Calculated properties

r2SCAN run on TaRuSi in Ima2, no. 46 finished: mean atomic volume = 14.5 Å³ per atom
r2SCAN+U+rVV10 run on NiW2Cl8 in C2/m finished: mean atomic volume = 22.9 Å³ per atom